r2SCAN+rVV10 on rev-vdW-DF2 geometries run on clean Co(0001), ordered monolayer of the phosphonic acid C12H27O3P (R-PO(OH)2 → RPO3H* + ½ H2, R = dodecyl), coverage 4.76 molecules nm⁻², 1 per surface cell (remark: this kind of calculation missed its lab check; such changes were mostly too negative) finished: work-function modification Δϕ due to the coating = -1.62 eV
HSE06 + Boltzmann transport with a constant mean free path run on KAu5 in P6/mmm, r2SCAN structure (remark: the same calculation in r2SCAN missed its lab check) finished: nH(295 K) from the magnitude of the mean Hall coefficient = 2.10 ×10²² cm⁻³, μH/λ at 295 K (mean free path λ in nm) = 1.71 cm2/V·s
one-shot HSE06 on r2SCAN+rVV10 orbitals and geometries run on a free-standing (101) film of 6 cation layers cut from tetragonal (P42/nmc) HfO2, indexed on a 3.6 × 3.6 × 5.2 Å cell, bare, doped with 1 Ta for Hf and 1 N for O per 45 Å² cell, dopants in the second cation layer (remark: the same calculation in r2SCAN+rVV10 missed its lab check; includes the doped film's leaving its phase; the doped film is only metastable with the dopants in the middle) finished: segregation energy from the film's middle (negative if favorable) = -1.318 eV per Ta
r2SCAN+rVV10 run on 2×1-reconstructed Si(100) with both atoms of each dimer terminated by one H apiece, Si3H8 adsorbed, 1.18 nm² surface unit cell finished: dipole moment change per cell upon adsorption (positive end outward = positive) = -0.03 e Å, zero-point vibrational energy correction to E_ads = 0.03 eV, adsorption entropy ΔS_ads at 250 °C and 1 bar, harmonic approximation = -168 J/(mol K)
a collision-limit estimate on r2SCAN-D4//PBE0-D3(BJ) run on gas-phase reaction SiMe3(NHMe) → SiMe3 + NHMe (remark: not checked against measurements) finished: upper limit of log10 k∞ (k∞ in s⁻¹) at 200 °C = -24.2, upper limit of log10 k∞ (k∞ in s⁻¹) at 300 °C = -16.7, upper limit of log10 k∞ (k∞ in s⁻¹) at 400 °C = -11.5
PBEsol run on Zn/V co-doped rocksalt AlN with 33.3% Zn and 16.7% V on the cation sites, stress-free, Al24Zn16V8N48 SQS supercell, one configuration (remark: the same calculation in HSE06 missed its lab check) finished: calculated band gap (counting any defect levels) = 0.4 eV
transition-state theory on r2SCAN-D4//PBE0-D3(BJ) run on the gas-phase reaction HfCl3(OiPr) → HfCl3(OH) + propene (remark: not checked against measurements) finished: log10 k_uni (s⁻¹) in the high-pressure limit at 200 °C = -10.6, log10 k_uni (s⁻¹) in the high-pressure limit at 300 °C = -6.4, log10 k_uni (s⁻¹) in the high-pressure limit at 400 °C = -3.4
r2SCAN+rVV10 run on Zn-Hf co-doped wurtzite AlN with 8.33% Zn and 8.33% Hf on the cation sites, (0001) layer biaxially strained by +2%, one Al40Zn4Hf4N48 quasirandom cell, no configurational averaging finished: volumetric mass density = 4.249 g cm⁻³, effective polar phonon frequency (⊥ c) = 606 cm⁻¹, effective polar phonon frequency parallel to c = 511 cm⁻¹
transition-state theory on r2SCAN+rVV10 run on borosilicate glass with four B to 15 Si (modelled as Si30B8O72), reaction Si-O + H2O → Si-OH + H-O of one molecule with one Si-O bond, at one 1.62 Å bond picked as typical, with the attacked Si bonded to 4 O, and the leaving O to 2 Si at an angle of 136° to the bond (remark: not checked against measurements; the glass is a bond-switching model; the highest of 2 saddles; rough, as the saddle's unstable mode wasn't resolved; no tunnelling or back reaction) finished: decadic logarithm of the kinetic prefactor in s⁻¹ with the zero-point vibrational term at 25 °C = 12.6, log10 rate coefficient (s⁻¹, molecule already at the bond, 400 °C) = 2.5, log₁₀ k_eff (effective rate per bond in s⁻¹, equilibrium with 1 bar gas, 400 °C) = -5.0, decadic logarithm of the kinetic prefactor in s⁻¹ with the zero-point vibrational term at 400 °C = 12.4, log10 rate coefficient (s⁻¹, molecule already at the bond, 900 °C) = 6.6, log₁₀ k_eff (effective rate per bond in s⁻¹, equilibrium with 1 bar gas, 900 °C) = -0.6
a collision-limit estimate on ωB97M-V//PBE0-D3(BJ) run on the gas-phase reaction GaF3 → GaF2 + F (remark: not checked against measurements) finished: upper limit of log10 k∞ (k∞ in s⁻¹) at 200 °C = -37.0, upper limit of log10 k∞ (k∞ in s⁻¹) at 300 °C = -27.5, upper limit of log10 k∞ (k∞ in s⁻¹) at 400 °C = -20.8
PBEsol + transition-state theory with r2SCAN vibrations run on Ti vacancy on Si-terminated C49 TiSi2(021), ideal, unreconstructed surface (remark: the same calculation in r2SCAN missed its lab check on pure metals' adatoms; its lowest form is Si vacancy plus Ti vacancy plus Si adatom; a lower path may exist; another, rearranged cut of this plane is lower; this ideal face wouldn't be stable in equilibrium) finished: log10 of the in-plane defect diffusivity perpendicular to [100] in cm²/s at 300 °C = -27.0, log10 [δ_sD_s (cm³/s)] across [100], 100 °C, stoichiometric compound = -60.3, log10 [δ_sD_s (cm³/s)] across [100], 300 °C, stoichiometric compound = -41.9, log10 [δ_sD_s (cm³/s)] across [100], 400 °C, stoichiometric compound = -36.7
HSE06 run on alpha-quartz SiO2 in P3221, C on O's site next to interstitial Cu, charge +1, spin 1, about C1 symmetry, nucleus: Cu with 1 C at 1.90 Å and 3 O at 2.05 to 2.11 Å, part of the defect, 1.9 Å from the atom with the most spin (remark: not checked against measurements; the ground state is unsure) finished: CQ(⁶³Cu) = -49.0 MHz, asymmetry parameter of the electric-field-gradient (EFG) tensor = 0.60